Calculated properties

Within PBEsol on HSE06 geometries, a P_Si-P_Si pair in disilicon dinitride oxide (No. 36) (charge -1, spin 1/2, about C1 symmetry, nucleus: P with 1 O at 1.62 Å and 1 N at 1.73 Å, part of the defect and with the most spin) (remark: this charge is never the stable one; the isotropic part lacks core polarization; in a test radical the isotropic part was over 25% off the all-electron value) is found to have an isotropic ³¹P hyperfine coupling constant of 150 MHz and an anisotropic part of the ³¹P hyperfine tensor, (A∥ − a_iso)/2 of 273 MHz.
Within r²SCAN on HSE06 geometries, a Mg_In-P_In pair in indium(III) phosphide (charge 0, spin 1/2, about C1 symmetry, nucleus: P with 3 P at 2.23 to 2.27 Å, part of the defect, 2.64 Å from the atom with the most spin) (remark: the isotropic part lacks core polarization) is found to have an isotropic ³¹P hyperfine coupling constant of 2189 MHz and an anisotropic part of the ³¹P hyperfine tensor, (A∥ − a_iso)/2 of 34.2 MHz.
A Pt_Ga center in gallium(III) phosphide (charge -2, spin 1/2, about Cs symmetry, nucleus: P with 4 Ga at 2.36 to 2.38 Å, 6.03 Å from the atom with the most spin) was studied in r²SCAN on HSE06 geometries (remark: the isotropic part lacks core polarization), where its isotropic ³¹P hyperfine coupling constant equals 45.0 MHz and its anisotropic part of the ³¹P hyperfine tensor, (A∥ − a_iso)/2 equals 5.36 MHz.